Computed values

low-density amorphous InGaZnO4 (5.24 g/cm³), Zn atom (with a share of the trapped electrons; neighbours O at 1.91 and 1.97 Å; nearest metal In at 2.63 Å; 1.79 Å from the defect) at an O vacancy (charge 0; the missing O was bonded to 1 In and 3 Zn; nearest metals Zn at 1.8 Å, In at 1.9 Å, Zn at 2.3 Å and Zn at 2.7 Å); LAK on r²SCAN geometries (remark: such values missed their lab check; a learned potential made the glass); quadrupole coupling C_Q of ⁶⁷Zn 41.4 MHz; field-gradient asymmetry η 0.38